First-principles data

Compound; Symmetry; Case; Functional; Remark; Substitutional energy [eV]
beta-CuCNS; #186; Te-on-S substitution, 1/8 substitution; SevenNet-l3i5 (machine-learned potential); -; 1.00
Hf3AlN; Cmcm; Cd substituting for Hf (14-fold site), 1 in 18; r²SCAN+rVV10; -; 2.74
monoclinic InVO4; C2/m; Hf substituting for V (site 1 of 2), 1 in 4; GGA-PBEsol; doubtful: it relaxed to a cell whose proportions differ from the given one's by over 8%; 0.18
α′-gallium sesquisulfide; #9; Sb-on-Ga substitution (site 1 of 2), 1/24 substitution; PET-OMat-S (machine-learned potential); -; 1.92
orthorhombic Ca3MnN3; #63; C-on-N substitution (5-fold site), 1/12 substitution; HSE; -; 2.42
D024 TiPd3; #194; Bi-on-Ti substitution (site 2 of 2), 1/12 substitution; HSE; -; 1.72
A15 V3Co; -; Pd-on-Co substitution, 1/8 substitution; optB88-vdW; doubtful: it includes the strain energy of another functional's geometry; 0.36
rhombohedral ordered CdIn1.5Al0.5O4; #166; Ge-on-In substitution, 1/6 substitution; PET-OMat-S (machine-learned potential); -; 0.45